Simulation summary

Al$_{2}$BaGa$_{3}$Zn$_{2}$ [#8] was studied in GGA-PBEsol, where its D(E) averaged from about 0.4 eV below to about 0.4 eV above E$_{F}$ equals 0.286 states/eV per atom and its energy of mixing ΔE$_{mix}$ (reference states: BaZn$_{2}$Al$_{5}$ and BaZn$_{2}$Ga$_{5}$, both in space group Immm) equals -4.875 meV per atom.

A vanadium substitutional on Mo in ordered TaW$_{0.5}$Mo$_{0.5}$ [#225] (sublattice concentration 1/8) was studied in HSE, where its D(E) averaged from about 0.4 eV below to about 0.4 eV above E$_{F}$ equals 0.693 states/eV per atom.

A Zn substitutional on Al in AlCoHfRu [#216] (sublattice concentration 1/8) was studied in GGA-PBEsol, where its D(E) averaged from about 0.4 eV below to about 0.4 eV above E$_{F}$ equals 0.391 states/eV per atom.

A Cr substitutional on Al in AlCTi$_{2}$ MAX phase [#194] (sublattice concentration 1/8) was studied in HSE, where its D(E) averaged from about 0.4 eV below to about 0.4 eV above E$_{F}$ equals 0.349 states/eV per atom, its near-E$_{F}$ spin polarization equals 4.20 %, its total spin magnetic moment of the cell equals 3.705 Bohr magnetons and its maximum site-projected spin moment equals 3.984 Bohr magnetons.

Within r²SCAN, an O substitutional on N (site 3 of 3) in CN$_{3}$Nb$_{2}$Ti$_{2}$ [#99] (sublattice concentration 1/12) is found to have a D(E) averaged from about 0.4 eV below to about 0.4 eV above E$_{F}$ of 0.446 states/eV per atom.

Ag$_{2}$FeIr$_{3}$Rh$_{10}$ [#25] (near configuration) was studied in BEEF-vdW, where its D(E) averaged from about 0.4 eV below to about 0.4 eV above E$_{F}$ equals 1.260 states/eV per atom, its near-E$_{F}$ spin polarization equals -4.38 % and its maximum site-projected spin moment equals 3.080 Bohr magnetons.

Within PBEsol+U, UB2 [P6/mmm] is found to have a D(E) averaged from about 0.4 eV below to about 0.4 eV above E$_{F}$ of 0.800 states/eV per atom.

An Au substitutional on Co in CoIrTi$_{2}$ [#166] (sublattice concentration 1/8) was studied in GGA-PBEsol, where its D(E) averaged from about 0.4 eV below to about 0.4 eV above E$_{F}$ equals 0.914 states/eV per atom, its near-E$_{F}$ spin polarization equals 1.55 %, its total spin magnetic moment of the cell equals 0.921 Bohr magnetons and its maximum site-projected spin moment equals 1.218 Bohr magnetons.

Within r²SCAN, a Pd substitutional on Co (13-fold site) in Co$_{3}$Ti$_{5}$ [#123] (sublattice concentration 1/12) is found to have a D(E) averaged from about 0.4 eV below to about 0.4 eV above E$_{F}$ of 0.767 states/eV per atom, a near-E$_{F}$ spin polarization of 16.52 %, a total spin magnetic moment of the cell of 7.349 Bohr magnetons and a maximum site-projected spin moment of 1.423 Bohr magnetons.

Neutral Au on the Ir site in AuIr$_{2}$Zn$_{3}$ [#65] (24-site supercell) was studied in r²SCAN, where its D(E) averaged from about 0.4 eV below to about 0.4 eV above E$_{F}$ equals 0.252 states/eV per atom.

Within HSE, a Lu substitutional on vanadium in L12 Pd$_{3}$V (sublattice concentration 1/8) is found to have a D(E) averaged from about 0.4 eV below to about 0.4 eV above E$_{F}$ of 0.488 states/eV per atom, a near-E$_{F}$ spin polarization of 41.11 %, a total spin magnetic moment of the cell of 11.69 Bohr magnetons and a maximum site-projected spin moment of 2.019 Bohr magnetons.

Within optPBE-vdW, a Pb substitutional on Al in AlRh$_{3}$ [#139] (sublattice concentration 1/8) is found to have a D(E) averaged from about 0.4 eV below to about 0.4 eV above E$_{F}$ of 0.913 states/eV per atom.